Calculated properties

| Formula | Case | Method | Remark | Result |
|---|---|---|---|---|
| amorphous SiO2 with a surface OH density of 4.1 nm⁻² | surface O atom (bonded to H and Si, and to Ti of the adsorbate; 0.4 Å below the adsorbate-free surface's top heavy atom) beside intact adsorbed TiF4, adsorbed at a surface density of 0.69 × 10¹⁴ per cm² | r2SCAN+rVV10 | one small patch, and a learned potential made the glass; the surface is metastable, as it has a lower form | d(O–H) 0.97 Å; d(O–Si) 1.66 Å; interatomic distance of the O-Ti bond (substrate to adsorbate) 2.21 Å |
| hydroxylated α-Al2O3(0001), with 15.3 bridging OH per nm² | surface O atom (bonded to H and 2 Al, and to Ti of the adsorbate; donating 2 H bonds to O; level with the adsorbate-free surface's top heavy atom; one of 3 alike) beside intact adsorbed TiCl4, coverage 0.73 per nm² | r2SCAN+rVV10 | - | d(O–H) 0.98 Å; smallest bond length d(O–Al) 1.88 Å; O-Al bond length (max) 1.99 Å; interatomic distance of the O-Ti bond (substrate to adsorbate) 2.18 Å; shortest H···O distance as hydrogen-bond donor 2.07 Å |
| amorphous InGaZnO4 with a surface OH density of 6.9 nm⁻² | surface O atom (bonded to H and Ga, and to In of the adsorbate; donating an H bond to O; 1.9 Å below the adsorbate-free surface's top heavy atom; one of 2 alike) beside intact adsorbed InCl3, adsorbed at a surface density of 0.86 × 10¹⁴ per cm² | r2SCAN+rVV10 | one small patch, and a learned potential made the glass; the surface is metastable, as it has a lower form; partly dissociated, with a bond stretched by over 18%; a bond of the surface opens | d(O–H) 0.99 Å; d(O–Ga) 2.27 Å; interatomic distance of the O-In bond (substrate to adsorbate) 2.07 Å; H···O distance of the donated hydrogen bond 1.76 Å |
| hydroxylated wurtzite ZnO(0001) with a bridging OH density of 5.6 × 10¹⁴ cm⁻² | surface O atom (bonded to H and Zn, and to Ga of the adsorbate; donating an H bond to O; 0.4 Å above the adsorbate-free surface's top heavy atom) beside the adsorbed product of the step O-H* + GaMe3 → O-GaMe2* + CH4, adsorbed at a surface density of 0.92 × 10¹⁴ per cm² | r2SCAN+rVV10 | the slab has an unscreened polarization field; the product may have lower forms | d(O–H) 0.97 Å; d(O–Zn) 1.99 Å; interatomic distance of the O-Ga bond (substrate to adsorbate) 1.98 Å; H···O distance of the donated hydrogen bond 2.19 Å |
| OH-terminated m-HfO2(-111) (terminal OH: 2.3 nm⁻², bridging OH: 2.3 nm⁻²) | surface O atom (bonded to H and Hf, and to Zn of the adsorbate; 0.1 Å above the adsorbate-free surface's top heavy atom) beside the adsorbed product of the step O-H* + ZnEt2 → O-ZnEt* + C2H6, adsorbed at a surface density of 0.76 × 10¹⁴ per cm² | r2SCAN+rVV10 | the product may have lower forms | d(O–H) 0.96 Å; d(O–Hf) 2.09 Å; interatomic distance of the O-Zn bond (substrate to adsorbate) 2.09 Å |
| pristine p(2×2)-reconstructed Si(100) with buckled dimers | O atom (bonded to H and C) of intact adsorbed hexafluoroacetylacetone (enol), adsorbed at a surface density of 0.85 × 10¹⁴ per cm² | r2SCAN+rVV10 | - | d(O–H) 0.97 Å; d(O–C) 1.44 Å; height z (z = 0 at the top heavy atom of the adsorbate-free surface) 1.8 Å |